Simulation summary

aqueous cleavage of the Si-O bond of SiH2(SiH3)-OH (a cluster model of silicon) by OH⁻, microsolvated by 3 extra waters, 1 mol/L etchant, associative route
functional: DLPNO-CCSD(T)/CBS//B3LYP-D4 plus ωB97M-V/SMD solvation
remark: this method missed its lab check; the change with temperature is unreliable
log10 of the Eyring rate per bond in s⁻¹ (80 °C, 1 mol/L of etchant): 3.9

cubic magnesium zinc selenide MgZn$_3$Se$_4$ in P$\bar{4}$3m, Sb incorporated on the Mg sublattice, atomically ordered alloy
functional: G₀W₀@r2SCAN + r2SCAN relaxation energies
remark: the host's gap may be too narrow; not converged with the cell's size; not checked against measurements
transition level above valence band (+2/+1): 0.75 eV
transition level above valence band (+1/0): 2.35 eV
transition level above valence band (0/-1): 2.69 eV

In-Ga-O in the amorphous phase (In:Ga at. ratio 3:1), O atom (bonded to 4 In; 1.86 Å from the defect) at an O vacancy (charge +2; the missing O was bonded to 3 In and 1 Ga; nearest metals In at 2.0 Å, In at 2.0 Å, Ga at 2.2 Å, In at 2.6 Å and Ga at 3.7 Å)
functional: LAK on r2SCAN geometries
remark: such values missed their lab check; a learned potential made the glass
quadrupole coupling C_Q of ¹⁷O: 2.06 MHz

Si(100)-2×1 surface saturated with H–Si–Si–OH dimers, all oriented the same way within a row, C atom (in a molecule with no bond to the surface; bonded to 3 C) of intact adsorbed benzaldehyde, surface coverage 0.85 nm⁻²
functional: r2SCAN on r2SCAN+rVV10 geometries
remark: the surface is metastable, as it has a lower form; at best metastable, as a reacted form is lower; less sure, as electrons probably drifted into a level that the hole pulls down
Bader charge of C (with the core hole, counting its charge): -1.25 e
adsorbate's gain of Bader electrons with the core hole (which overstates the charge transfer): 0.08

hydroxylated α-cristobalite SiO$_2$(101) (single silanols, 4.9 OH/nm²), gain peak (mostly the O-H stretch of hydrogen-bonded OH bonded to Si; the higher in wavenumber of 2 such) in the infrared difference spectrum (after less before, reacting groups only, field normal to the surface, 20 cm-1 line width) of the step O-SiMe3* + Sn(NMe2)4 → O-Sn(NMe2)3* + SiMe3(NMe2) (earlier: SiMe3(NMe2) binds at O-H and loses NMe2 as HNMe2), 1.6 nm² supercell
functional: r2SCAN+rVV10
remark: such values missed their lab check in r2SCAN+rVV10; the product may have lower forms
harmonic wavenumber: 3216 cm-1

alpha-Al$_2$O$_3$, complex of Zn incorporated on the Al sublattice and C incorporated on the Al sublattice, charge -1, spin 1/2, about C1 symmetry, nucleus: C with 3 O at 1.36 to 1.40 Å, part of the defect and with the most spin
functional: DD-PBE0 on HSE06 geometries
isotropic ¹³C hyperfine coupling a: 391 MHz
axial ¹³C hyperfine coupling b (A∥ = a + 2b): 80.8 MHz
net spin on the atom (in its Voronoi cell): 0.683 electrons

bare AlN (10$\bar{1}$0) substrate, Cl atom (in Cl3Si; bonded to Si, and to Al of the surface; Cl-Si 2.24 Å, Cl-surface Al 2.34 Å) of the adsorbed product of the step Si2Cl6 → SiCl3* + SiCl3* (SiCl3 = trichlorosilyl), surface coverage 1.08 nm⁻²
functional: HSE06 ΔSCF on r2SCAN+rVV10 geometries
remark: not checked against measurements; the product may have lower forms
core-level Cl 2p3/2 binding-energy shift (relative to Cl bonded to Si in gaseous Si2Cl6): -1.73 eV

the aqueous cleavage of the Zr-O bond of Zr(OH)3-OZr(OH)3 (a cluster model of ZrO2) by water, 6 further explicit waters, in pure water, hydrolysis
functional: LC-ωPBE-D3(BJ)/SMD//B3LYP-D4
remark: this method missed its lab check; the metal has fewer neighbors than in many solids, so may react far more easily than its film; the metal may hold too few waters; ωB97M-V's barriers on metals are below measured ones; forms with a further bridge, which can be much lower, were left out
Gibbs energy barrier at 25 °C (largest rise from the reactants or any minimum reached first): 42.8 kJ/mol
log10 of the Eyring rate per bond in s⁻¹ (25 °C, in pure water): 5.3

reaction 3 NiCp(NO)(g) + AlCl3(g) → Ni3Al(s) + 6 C2H2(g) + 3 CO(g) + 3/2 N2(g) + 3 HCl(g)
functional: optB88-vdW//rev-vdW-DF2
remark: this method missed its lab check, putting depositions too far uphill
electronic reaction energy: 10.94 eV
reaction free energy with each gas at 1 bar (200 °C): 2.78 eV
reaction free energy with each gas at 1 bar (300 °C): 1.28 eV
reaction free energy with each gas at 1 bar (400 °C): -0.23 eV

hydroxylated (001) face of anatase-phase TiO$_2$ bearing 4.7 terminal OH groups per square nanometer, surface O atom (bonded to O and 2 Ti; 1.5 Å below the adsorbate-free surface's top heavy atom) beside reacted XeF2 (split into Xe (with no bond to the surface) and 2 × F (on Ti)), surface coverage 0.78 nm⁻²
functional: PBEsol ΔSCF on r2SCAN+rVV10 geometries
remark: its lab check passed, but had no case like this; the real surface's full reconstruction is left out; other products may be lower
core-level O 1s binding energy (from the vacuum level of the adsorbate-free surface, calibrated to one measured line): 537.98 eV
core-level O 1s binding-energy shift (relative to the substrate's own line): 2.30 eV

reaction HiPr-amd* → iPr-amd* + H* on Al-terminated Ni2Al3(10-11), HiPr-amd: N,N'-diisopropylacetamidine, iPr-amd: N,N'-diisopropylacetamidinate
functional: harmonic transition-state theory on RPBE//rev-vdW-DF2
log10 of the forward rate constant in s⁻¹ (200 °C): 4.2
log10 of the forward rate constant in s⁻¹ (300 °C): 5.9
log10 of the forward rate constant in s⁻¹ (400 °C): 7.1
log10 of the backward rate constant in s⁻¹ (300 °C, per site at unit coverages): -5.0
log10 of the reaction probability per collision from the gas (300 °C): -11.3

amorphous InGaZnO$_4$ with a surface OH density of 6.9 nm⁻², surface O atom (bonded to H and Ga, and to Ga of the adsorbate; donating an H bond to O; 1.7 Å below the adsorbate-free surface's top heavy atom) beside the adsorbed product of the step O-Ga(NMe2)2* + H2O → O-Ga(NMe2)(OH)* + HNMe2 (earlier: Ga(NMe2)3 monomer binds at O-H and loses NMe2 as HNMe2), surface coverage 0.86 nm⁻²
functional: r2SCAN on r2SCAN+rVV10 geometries
remark: one small patch, and a learned potential made the glass; the surface is metastable, as it has a lower form; the product may have lower forms
Bader charge of O (ground state): -1.34 e
Bader charge of O (with the core hole, counting its charge): -0.94 e

tetragonal iridium oxide IrO$_2$ in P4$_2$/mnm, Ag incorporated on the Ir sublattice, chemical potentials bounded by the elemental phases or spontaneous vacancy formation, competing compounds not considered
functional: r²SCAN
remark: not checked against measurements
solution energy (Ir-rich, Ag from bulk Ag): 3.12 eV
solution energy (O-rich, Ag from bulk Ag): 0.26 eV

hexagonal molybdenum silicide MoSi$_2$ in P6$_2$22, C40 phase, under uniaxial tensile stress along [0001]
functional: r²SCAN
remark: treated as a metal, though r2SCAN gives it a small gap; past the first instability in r2SCAN
shortest Si-Si distance (among the unstrained crystal's neighbours, at the highest stress): 2.55 Å
longest Si-Si distance (among the unstrained crystal's neighbours, at the highest stress): 3.07 Å
shortest Mo-Si distance (among the unstrained crystal's neighbours, at the highest stress): 2.55 Å
longest Mo-Si distance (among the unstrained crystal's neighbours, at the highest stress): 3.07 Å

cubic Cu in Fm$\bar{3}$m, substitutional La
functional: PBEsol on r2SCAN geometries
remark: not checked against measurements
solution energy (against bulk La): 2.05 eV

C-for-Si substitution at the Σ9 (221)[1$\bar{1}$0] STGB of fluorite-structured CoSi$_2$, with 2.36 solute atoms per square nanometre
functional: LAK + Landauer transport
remark: the same calculation in r2SCAN missed its lab check on pure metals' clean boundaries; may not be converged
specific resistance added to the clean boundary's: 0.55 fΩ m²
specific resistance: 2.61 fΩ m²
mean electron reflection probability: 67.8 %
Landauer conductance per area: 0.2600 ×10¹⁵ S/m²

CH3 adsorbed on Ni-terminated δ-Ni2Si(100) (axes b < a < c) precovered with 22.9 Ni per nm², 1.05 nm² surface supercell
functional: rev-vdW-DF2
net Bader charge on the adsorbate: -0.23 e
work function change on adsorption: -0.19 eV
highest harmonic wavenumber of the adsorbate: 3014 cm-1

IrCp adsorbed on Ir(100)
functional: optB88-vdW//rev-vdW-DF2
remark: the same calculation in rev-vdW-DF2 missed its lab check
formation energy (against Ir(s), CH4(g) and H2(g)): 3.88 eV

reactant complex of the gas-phase protolysis Rh(Me-amd)(CO)2 + HBr → RhBr(CO)2 + HMe-amd, singlet; HMe-amd: N,N'-dimethylacetamidine, Me-amd: N,N'-dimethylacetamidinate
functional: ωB97X-D3(BJ)
H-N distance (bond that the reaction forms): 2.86 Å
H-N Mayer bond order (bond that the reaction forms): 0.00

RhAl in Pm-3m, Cu on Al's site
functional: RPBE on r2SCAN geometries
remark: not checked against measurements
solution energy (against bulk Cu and bulk Al): 1.30 eV

an O vacancy with added 2 H near the interface of amorphous HfO2 on amorphous SiO2, 1.5 Å into the amorphous SiO2 from interface 1
functional: r²SCAN
remark: one site in one model; not checked against measurements
binding energy (positive if bound) relative to 2 free H atoms (charge +2 before and after): 5.26 eV
binding energy (positive if bound) relative to 2 free H atoms (charge +1 before and after): 4.88 eV
binding energy (positive if bound) relative to 2 free H atoms (Fermi level at mid-gap of amorphous HfO2): 5.26 eV

SiO2 on the polar faces of Al0.25Ga0.75N, Ga atom (bonded to 1 O at 1.90 Å and 3 N at 1.91 to 1.94 Å; bonded to the added O; 1.4 Å into the Al0.25Ga0.75N from the interface at the N face (000-1) of Al0.25Ga0.75N) at an N dangling bond (backed by two Ga and one Al) with O in place of the N (charge 0; 1.1 Å into the Al0.25Ga0.75N from the interface at the N face (000-1) of Al0.25Ga0.75N) in a stack
functional: HSE06 ΔSCF
remark: atoms' shifts narrowly missed their lab check; one small model of the interface
core-level Ga 2p binding-energy shift (relative to the mean line inside the Al0.25Ga0.75N without the defect): 0.60 eV

Lu7Pd2Te2 in Imm2, r2SCAN structure, axes a < c < b
functional: LAK
product ρλ of resistivity and mean free path (constant mean free path, along a): 11.9 ×10⁻¹⁶ Ω m²
product ρλ of resistivity and mean free path (constant mean free path, along b): 144 ×10⁻¹⁶ Ω m²
product ρλ of resistivity and mean free path (constant mean free path, along c): 76.6 ×10⁻¹⁶ Ω m²
product ρλ of resistivity and mean free path (constant mean free path, from the conductivity's mean over directions): 28.9 ×10⁻¹⁶ Ω m²

single Hf adatom at a type-A step edge (square microfacet) of Ru(0001)
functional: r2SCAN+rVV10
remark: this method missed its lab check on metal adatoms; the slab's magnetism may be an artefact
adsorption energy at the step's foot, from the free atom (negative if bound): -8.493 eV